Computed values

At the HSE06 with spin–orbit coupling level, electrons in Cs2SiF6 (space group Fm-3m) shows a thermoelectric power (TEP) at 900 K with doping of 1e+18 per cubic centimetre of -552 μV/K, a thermoelectric power (TEP) at 900 K with doping of 1e+19 per cubic centimetre of -355 μV/K and a thermoelectric power (TEP) at 900 K with doping of 1e+20 per cubic centimetre of -170 μV/K.